Calculated properties

When matlockite-type strontium fluoride chloride is calculated with r²SCAN, the principal component of the electric field gradient at the strontium site is 0.76 ×10²¹ V/m², the η of the EFG at Sr is 0.00, the abs(C_Q) for Sr is 5.62 MHz, the highest ν_NQR(Sr) is 0.937 MHz, the principal component of the electric field gradient at the chlorine site is -1.55 ×10²¹ V/m² and the η of the EFG at Cl is 0.00.